Crystal & Symmetry & Method & Remark & Calculated VBM–CBM gap [eV] \\
\hline
TlIn3S5 & C2/m & G0W0 with spin-orbit coupling & - & 2.77 \\
CaTi63 & No. 42 & DFT-PBEsol & - & 0.00 \\
Sr3Cu2O6 & No. 139 & DFT-r2SCAN & - & 0.00 \\
double perovskite Ba2LuNbO6 & - & DFT-HSE06 & - & 4.53 \\
Cu2ZnGeTe2S2 & No. 5 & DFT-HSE06 & - & 1.10 \\
Ag2ZnIn2S5 & Cm & DFT-HSE06 & - & 1.26 \\
HgAl2Te4 & No. 82 & DFT-HSE06 & - & 1.96 \\
Cu3AsSe2S2 & No. 5 & DFT-HSE06 & - & 0.77 \\
Ag3BiSe4 & C2/m & r²SCANh & - & 0.00 \\
Ca2NdTaO6 & No. 7 & DFT-HSE06 & 4f levels left out & 5.97 \\
N2S3O5 & No. 14 & DFT-HSE06 & - & 4.02 \\
AlO(HNO3)13(XeF2)16(NO3)2(OH)·H2O & No. 8 & DFT-HSE06 & - & 0.00 \\